trigonal PtTlRbF6 (P312) was studied in r²SCAN, where its per-atom electron population of the occupied Rb(4p) states equals 6.0, its barycentre of the filled part of the Rb 4p band referenced to the valence band edge Ev equals -8.89 eV, its per-atom electron population of the occupied Tl(6s) states equals 1.9, its barycentre of the filled part of the Tl 6s band referenced to the valence band edge Ev equals -2.36 eV, its per-atom electron population of the occupied Tl(6p) states equals 0.3 and its barycentre of the filled part of the Tl 6p band referenced to the valence band edge Ev equals -3.59 eV.